Computed values

1. Li3BiO(OH)4·2H2O (No. 2): r2SCAN+rVV10 electrons per atom (filled shells, Bi 6s) 1.7, band centre from the valence band top (filled shells, Bi 6s) -7.78 eV, electrons per atom (filled shells, Bi 6p) 1.5, band centre from the valence band top (filled shells, Bi 6p) -2.90 eV, electrons per atom (filled shells, O 2p) 5.1, band centre from the valence band top (filled shells, O 2p) -2.85 eV
2. CsAgPSe3 (No. 14): r2SCAN+rVV10 electron density of states mass 0.89 m_e, effective density of conduction states at 300 K 2.1e+19 per cm³, distance to the next conduction band 0.41 eV, hole mass 1.3 m_e, hole density of states mass 1.3 m_e, effective density of valence states at 300 K 3.7e+19 per cm³
3. In2O3 (No. 60): r2SCAN shifted to the HSE06 gap refractive index at 589 nm (along a) 2.13, refractive index at 589 nm (along b) 2.14, refractive index at 589 nm (along c) 2.14 [experiment: In2O3 (Ia-3): refractive index = 1.95 (at 1250 nm); In2O3 (cubic, Tl2O3 type, Ia-3): refractive index = 2.08 (at 589.3 nm)]
4. Ba2SbAt (R-3m): r2SCAN+rVV10 hole mass (in the ab plane) 1.9 m_e, hole mass (along c) 3.7 m_e
5. YTe2 (No. 129): r2SCAN+rVV10 reflectance (450 nm) 38 %, reflectance (550 nm) 26 %, reflectance (633 nm) 29 %, reflectance (650 nm) 31 %
6. Pr5Fe2O12 (No. 12): r2SCAN+U site moments without 4f moments (Fe) 3.12 μB
7. NpB2C (No. 166): DFT-r2SCAN resistivity times mean free path along worst axis 63.9 ×10⁻¹⁶ Ω m²
8. Pm6ReO12 (No. 148): DFT-r2SCAN effective density of valence states at 300 K 8.9e+20 per cm³, distance to the next valence band of its spin 1.74 eV, distance to the valence top of the other spin 1.80 eV
9. Mg2In3Ga2 (No. 2): DFT-r2SCAN electrons per atom (filled shells, Ga 4p) 2.5, band centre from the Fermi level (filled shells, Ga 4p) -3.22 eV
10. Ba3FeSb2O6 (No. 12): r2SCAN+U formation energy -2.13 eV per atom
11. HfZnAl (No. 187): DFT-r2SCAN shear modulus 91.2 GPa, Young's modulus 220 GPa, Poisson ratio 0.20, density 8.88 g/cm³, hydrostatic bulk modulus 124 GPa, universal anisotropy index 0.20
12. Ta2V2C3 (No. 12): DFT-r2SCAN shear modulus 143 GPa, Young's modulus 360 GPa, Poisson ratio 0.26, density 10.5 g/cm³, hydrostatic bulk modulus 248 GPa, universal anisotropy index 0.95